compound & space group & case & theory & remark & result & observed \\
\hline
Ga$_{5}$P$_{4}$As & R3m, #160 & - & LDA & - & heat of formation -0.4 eV per atom & - \\
ScAu$_{4}$ & I4/m, #87 & - & MACE-MPA-0 (machine-learned potential) & without LO-TO splitting & maximum zone-center phonon frequency (no LO-TO splitting) 187 cm⁻¹ & - \\
CrRh$_{3}$ & Pm$\bar{3}$m, #221 & - & rSCAN & - & N(E) within ~0.2 eV of E$_{F}$ 0.992 states/eV per atom; average electron speed at the Fermi level 4.994 10⁵ m/s; spin polarization near the Fermi level 22.53 %; largest local spin magnetic moment μ$_{spin}$ 2.862 Bohr magnetons & - \\
Al$_{3}$NP$_{2}$ & Imm2, #44 & at 15 gigapascals & HSE06 & - & calculated minimum vertical band gap 0.637 eV & - \\
Mg$_{2}$Ni$_{4}$AsP$_{3}$ & Amm2, #38 & +1.8% shear, axes [100] and [001] & r²SCAN & - & frequency of the lowest Γ-point optical mode (negative values denote imaginary frequencies) 79.75 cm⁻¹ & - \\
Ba$_{3}$Ca$_{3}$BiSb$_{2}$H$_{3}$ & R32, #155 & - & B1WC & - & volume 28 Å3/atom & - \\
zincblende SiGe & F$\bar{4}$3m, #216 & (111) plane strained biaxially by +3.6%, remaining dimensions unchanged & GFN1-xTB (tight binding) & - & calculated minimum vertical band gap 1.456 eV & - \\
KNaMg$_{2}$As$_{2}$ & P4mm, #99 & - & PBEsol & doubtful & mean electronic dielectric constant ε$_{∞}$ 7.882; long-wavelength index of refraction (isotropic average) 2.807 & - \\
Sc$_{2}$AlN$_{3}$ & Pmmm, #47 & - & PBEsol & - & volume 10 Å3/atom & - \\
Ga$_{4}$B$_{2}$As$_{3}$Sb$_{3}$ & P3m1, #156 & - & PBEsol & without LO-TO splitting & maximum zone-center phonon frequency (no LO-TO splitting) 591 cm⁻¹ & - \\
Mg3ZnSe4 & I-42m & - & PBEsol & - & ε$_{s}$ 8 & - \\
Hf$_{2}$AlB$_{6}$ & P6/mmm, #191 & - & r²SCAN & - & bulk resistivity at room temperature 9 μΩ-cm & - \\
CdSn$_{3}$S$_{4}$ & P4/mmm, #123 & - & AM05 & - & heat of formation -0.4 eV per atom & - \\
Zr3B4 & Immm & - & HSE06 & - & N(E) within ~0.2 eV of E$_{F}$ 0.334 states/eV per atom & - \\
RbNa$_{2}$Sc$_{3}$Se$_{6}$ & Cm, #8 & - & HSE12 & - & frequency of the lowest Γ-point optical mode (negative values denote imaginary frequencies) 78.24 cm⁻¹ & - \\
Pd$_{2}$Cu$_{2}$Zn & I4/mmm, #139 & - & PET-OMat-S (machine-learned potential) & - & volume 14 Å3/atom & - \\
CuNbO$_{3}$ & C2/m, #12 & -2% isotropic strain within the (001) plane & r²SCAN & - & frequency of the lowest Γ-point optical mode (negative values denote imaginary frequencies) 39.70 cm⁻¹ & - \\
Mg$_{2}$ZrSO$_{3}$ & Cm, #8 & - & r²SCAN & - & heat of formation -2.8 eV per atom & - \\
Sn$_{5}$C$_{3}$Si$_{2}$ & Cm, #8 & - & HSE06 & doubtful: it includes the strain energy of another functional's geometry & heat of formation 0.7 eV per atom & - \\
Cu$_{2}$MnTiS$_{2}$Se$_{2}$ & Fmm2, #42 & - & r²SCAN & not the ground state; doubtful & hole effective mass (harmonic mean over directions) 0.602 m₀ & - \\
MgYCu$_{2}$ & Fm$\bar{3}$m, #225 & - & r²SCAN & - & heat of formation -0.2 eV per atom & - \\
rocksalt lithium hydride & - & - & PBEsol & - & modulus of rigidity (Hill average) 45.33 GPa; E$_{Hill}$ 97.06 GPa; C$_{11}$ 92.06 GPa; C$_{12}$ 10.42 GPa; C$_{44}$ 48.57 GPa; highest Γ-point phonon frequency of the simulation cell 1058 cm⁻¹ & shear modulus 35.9 GPa (polycrystal, 298 K, 6Li isotope, ultrasound), Young's modulus 78.1 GPa (polycrystal, 298 K, 6Li isotope, ultrasound), C11 67.2 GPa (single crystal, 298 K, 7Li isotope, adiabatic), C12 15.4 GPa (single crystal, 298 K, 7Li isotope, adiabatic), C44 46.37 GPa (B1, single crystal, 298 K) \\
Cu4Hg2SiGeS8 & Pm & +1% uniaxial strain along [100] & optB88-vdW & - & calculated minimum vertical band gap 0.284 eV & - \\
ScPdCuGe$_{2}$ & I$\bar{4}$m2, #119 & - & HSE03 & - & N(E) within ~0.2 eV of E$_{F}$ 0.294 states/eV per atom & - \\
BaPdO$_{3}$ & C2/m, #12 & - & vdW-DF & - & volume 16 Å3/atom & - \\
Cu$_{3}$Ag & I4/mmm, #139 & - & LDA & - & N(E) within ~0.2 eV of E$_{F}$ 0.293 states/eV per atom; average electron speed at the Fermi level 10.95 10⁵ m/s & - \\
K3AgZn2Se4 & Cm & - & BLYP & doubtful: it includes the strain energy of another functional's geometry & heat of formation -0.9 eV per atom & - \\
Co$_{2}$HfGa & P4/mmm, #123 & -1.5% isotropic strain within the (001) plane & r²SCAN & without LO-TO splitting & maximum zone-center phonon frequency (no LO-TO splitting) 251 cm⁻¹ & - \\
Ta$_{3}$VSn$_{4}$ & Amm2, #38 & - & r2SCAN+SOC & doubtful: it includes the strain energy of another functional's geometry & E$_{mix}$ (ref. VSn and TaSn, both I4/mmm) 21.05 meV per atom & - \\
Fr$_{2}$CuAgO$_{4}$ & Amm2, #38 & under uniaxial strain of +1% in the [100] direction & HSE06 & - & volume 25 Å3/atom & - \\
ScAlN$_{2}$ & P3m1, #156 & - & PBEsol & without LO-TO splitting & maximum zone-center phonon frequency (no LO-TO splitting) 660 cm⁻¹ & - \\
CuAl & Pmma & - & SOGGA & - & N(E) within ~0.4 eV of E$_{F}$ 0.217 states/eV per atom; highest Γ-point phonon frequency of the simulation cell 334.9 cm⁻¹ & - \\